DFT results

1. Ge₂Si₅C (#6): PBE a-axis lattice constant 6.466 Å, b-axis lattice constant 3.708 Å, lattice constant c 6.508 Å
2. sphalerite-type cadmium selenide: r2SCAN a-axis lattice constant 6.138 Å [experiment: a = 6.05 Å (cubic, 300 K)]
3. chalcopyrite zinc tin antimonide, Al dopant on a Sn site (Al_Sn), 25% Al: PBEsol a-axis lattice constant 6.206 Å, lattice constant c 12.55 Å, ⟨d⟩ from the doped site to its 4 NNs 2.675 Å, lattice volume change on a per-atom basis -2.838 %
4. WSSe, As dopant on a S site (As_S) in a sheet, 1 in 12: PBE a-axis lattice constant 3.264 Å, separation of the outermost nuclei along the surface normal 3.474 Å, ⟨d⟩ from the doped site to its 3 NNs 2.575 Å, areal strain based on area per atom 0.689 %
5. Pt₄O₄SeS₃ (#156): rVV10 a-axis lattice constant 6.872 Å, lattice constant c 4.429 Å, density ρ 9.348 g/cm³, nearest-neighbor distance averaged over all atoms 2.263 Å, mean spacing of neighbouring layers 4.429 Å
6. Si₂CGe (#156): PBEsol a-axis lattice constant 3.439 Å, lattice constant c 11.77 Å
7. HfZrN2O (Cm): r2SCAN a-axis lattice constant 13.69 Å, b-axis lattice constant 3.265 Å, lattice constant c 8.175 Å
8. CdZn₅O₆ (#156), Al dopant on a Zn site (Al_Zn) (site 1 of 5), 1 in 15: PBE a-axis lattice constant 3.318 Å, lattice constant c 16.31 Å, ⟨d⟩ from the doped site to its 4 NNs 1.822 Å, lattice volume change on a per-atom basis -0.475 %
9. Zn₃InGaO₆ (#160), Sn dopant on an In site (Sn_In), 1 in 4: PBEsol a-axis lattice constant 3.298 Å, lattice constant c 41.37 Å, ⟨d⟩ from the doped site to its 6 NNs 2.121 Å, lattice volume change on a per-atom basis 0.532 %
10. zinc selenide, Al dopant on a Zn site (Al_Zn), 1 in 16: PBEsol a-axis lattice constant 5.672 Å, ⟨d⟩ from the doped site to its 4 NNs 2.435 Å, lattice volume change on a per-atom basis 1.883 %
11. TiTa₂NbCo₈ (#156): PBEsol a-axis lattice constant 4.693 Å, lattice constant c 7.622 Å
12. In₂Ga₅P₇ (#160): PBE a-axis lattice constant 3.982 Å, lattice constant c 68.53 Å